## Cs2MgPbSe4 (I-42m), on the lattice of Cs2MgPbTe4
HSE06 results
mean distance to the nearest neighbour: 2.953 Å
mean distance from the Se site to its 2 nearest neighbours: 2.691 Å

## aluminum gallium nitride (AlGaN2) (R3m), +1.6% equibiaxial strain in (0001), other strain components zero
r²SCAN results
mean distance to the nearest neighbour: 1.924 Å
shortest distance from N to its first shell of neighbours: 1.893 Å
longest distance from N to its first shell of neighbours: 1.970 Å

## LaAgOS (Cmme), lattice fixed to that of LaAuOS
r²SCAN results
mean distance to the nearest neighbour: 2.388 Å
mean distance from the Ag site to its 2 nearest neighbours: 2.392 Å

## gold tungsten sulfide (Au2WS4) (I-42m), lattice fixed to that of Ag2WS4
r2SCAN+rVV10 results
mean distance to the nearest neighbour: 2.329 Å
mean distance from the Au site to its 4 nearest neighbours: 2.512 Å

## Cd4SSe2Te (R3m), on the lattice of Hg4SSe2Te
r²SCAN results
mean distance to the nearest neighbour: 2.655 Å
mean distance from the Cd site to its 4 nearest neighbours: 2.696 Å

## KCoO2 (P4/nmm), +2% biaxial strain in the (001) plane, other dimensions held
HSE06 results
remark: not the ground state
mean distance to the nearest neighbour: 2.068 Å
shortest distance from O to its first shell of neighbours: 1.720 Å
longest distance from O to its first shell of neighbours: 2.070 Å

## B1 PbS, +4.5% shear, axes [110] and [001]
r2SCAN+rVV10 results
mean distance to the nearest neighbour: 2.971 Å
shortest distance from Pb to its first shell of neighbours: 2.971 Å
longest distance from Pb to its first shell of neighbours: 2.971 Å

## potassium sodium sulfide (KNaS) (Pnma), lattice fixed to that of KCuS
r²SCAN results
mean distance to the nearest neighbour: 2.695 Å
mean distance from the Na site to its 2 nearest neighbours: 2.538 Å

## hafnium telluride (HfTe) (I41md), +6.75% shear, axes [110] and [001]
r²SCAN results
mean distance to the nearest neighbour: 2.859 Å
shortest distance from Te to its first shell of neighbours: 2.859 Å
longest distance from Te to its first shell of neighbours: 2.929 Å

## Hf-Zr-Ir-Pt compound Hf2ZrIr6Pt3 (C2/m), +1.5% equibiaxial strain in (001), other strain components zero
r²SCAN results
mean distance to the nearest neighbour: 2.803 Å
shortest distance from Zr to its first shell of neighbours: 2.814 Å
longest distance from Zr to its first shell of neighbours: 2.862 Å

## β-AuSe, under uniaxial strain of +1.5% in the [001] direction, other dimensions fixed
r2SCAN+D3(BJ) results
mean distance to the nearest neighbour: 2.448 Å
shortest distance from Se to its first shell of neighbours: 2.431 Å
longest distance from Se to its first shell of neighbours: 2.499 Å

## potassium aluminum sulfide (KAlS2) (I-42d), lattice fixed to that of KAlSe2
r²SCAN results
mean distance to the nearest neighbour: 2.585 Å
mean distance from the S site to its 2 nearest neighbours: 2.312 Å

## magnesium lead tin selenide (MgPbSn4Se6) (P2/m), +1.2% shear, axes [001] and [010]
r²SCAN results
mean distance to the nearest neighbour: 2.891 Å
shortest distance from Mg to its first shell of neighbours: 2.794 Å
longest distance from Mg to its first shell of neighbours: 2.902 Å

## SbInF6 (R-3)
r²SCAN results
mean distance to the nearest neighbour: 2.098 Å
mean distance from the In site to its 6 nearest neighbours: 2.084 Å

## Y-Au-Pd compound Y2AuPd (Fm-3m), lattice fixed to that of Y2RhPd
r²SCAN results
mean distance to the nearest neighbour: 2.994 Å
mean distance from the Au site to its 8 nearest neighbours: 2.994 Å

## KRbNaBiF6 (F-43m), lattice fixed to that of KRbNaInF6
HSE06 results
mean distance to the nearest neighbour: 2.332 Å
mean distance from the Bi site to its 6 nearest neighbours: 2.206 Å

## beryllium zinc lead telluride (BeZnPbTe3) (Cc), lattice fixed to that of BeZnCdTe3
HSE06 results
mean distance to the nearest neighbour: 2.521 Å
mean distance from the Pb site to its 4 nearest neighbours: 3.064 Å

## Na-Li-Bi compound Na2LiBi (P63/mmc), lattice fixed to that of Na2LiSb
PBEsol results
mean distance to the nearest neighbour: 3.010 Å
mean distance from the Bi site to its 11 nearest neighbours: 3.146 Å

## iron boride (FeB2) (P6/mmm), lattice fixed to that of MoB2
PBEsol results
mean distance to the nearest neighbour: 1.960 Å
mean distance from the Fe site to its 12 nearest neighbours: 2.395 Å

## Ti2Sn2Te3SSe4 (P1), +3.6% shear, axes [010] and [001]
HSE06 results
mean distance to the nearest neighbour: 2.441 Å
shortest distance from S to its first shell of neighbours: 2.263 Å
longest distance from S to its first shell of neighbours: 2.428 Å

## SrZnInAl2 (Imm2), on the lattice of SrZnInGa2
r²SCAN results
mean distance to the nearest neighbour: 2.745 Å
mean distance from the Al site to its first shell of neighbours: 2.714 Å

## calcium silver arsenide (CaAgAs) (P63mc), lattice fixed to that of CaAgSb
r²SCAN results
mean distance to the nearest neighbour: 2.910 Å
mean distance from the As site to its 10 nearest neighbours: 3.188 Å

## CaGa2O4 (P21/m), on the lattice of CaAl2O4
r²SCAN results
mean distance to the nearest neighbour: 1.959 Å
mean distance from the Ga site to its 6 nearest neighbours: 1.949 Å

## Mg-Sc-Cu compound MgScCu2 (P63/mmc), lattice fixed to that of MgLaCu2
PBEsol results
mean distance to the nearest neighbour: 2.814 Å
mean distance from the Sc site to its 8 nearest neighbours: 2.988 Å

## hafnium tin nitride (Hf2SnN) (R-3m), lattice fixed to that of Ti2SnN
r²SCAN results
mean distance to the nearest neighbour: 2.345 Å
mean distance from the Hf site to its 3 nearest neighbours: 2.171 Å

## BN (Fmm2), +1.8% shear, axes [001] and [010]
r2SCAN+rVV10 results
mean distance to the nearest neighbour: 1.443 Å
shortest distance from B to its first shell of neighbours: 1.443 Å
longest distance from B to its first shell of neighbours: 1.444 Å

## W-Cu-Al compound W3CuAl2 (P2/m), lattice fixed to that of Ti3CuAl2
r²SCAN results
mean distance to the nearest neighbour: 2.690 Å
mean distance from the W site to its 12 nearest neighbours: 2.791 Å

## potassium copper hydride (KCuH2) (C2/m), under uniaxial strain of +3% in the [001] direction, other dimensions fixed
PBEsol results
mean distance to the nearest neighbour: 2.001 Å
shortest distance from H to its first shell of neighbours: 1.697 Å
longest distance from H to its first shell of neighbours: 1.699 Å

## B2 MnPd (Pm-3m), +3.6% shear strain between [110] and [001]
r²SCAN results
remark: not the ground state
mean distance to the nearest neighbour: 2.648 Å
shortest distance from Mn to its first shell of neighbours: 2.648 Å
longest distance from Mn to its first shell of neighbours: 2.740 Å

## magnesium cadmium selenide (Mg3CdSe4) (Cmmm), lattice fixed to that of Mg3ZnSe4
HSE06 results
mean distance to the nearest neighbour: 2.690 Å
mean distance from the Cd site to its 6 nearest neighbours: 2.759 Å

## CuFeSe2 (P-4m2), on the lattice of MnFeSe2
rVV10 results
mean distance to the nearest neighbour: 2.429 Å
mean distance from the Cu site to its 8 nearest neighbours: 2.481 Å

## MgLa2SiO6 (R-3), lattice fixed to that of MgY2SiO6
r²SCAN results
mean distance to the nearest neighbour: 1.931 Å
mean distance from the La site to its 3 nearest neighbours: 2.512 Å